Simulation summary

Compound & System & Theory & Remark & Energy of reactive adsorption from the gas phase, negative for exothermic adsorption [eV] \\
\hline
WF$_6$/m-ZrO$_2$(001) (clean surface) & coverage 0.93 per nm², reacted: split into WOF4 (with O from the surface, on O and Zr) and 2 × F (on Zr), 2 W-F bonds opened & HSE06-D3//r2SCAN+rVV10 & not checked against measurements; the surface is metastable, as it has a lower form; other products may be lower & -5.56 \\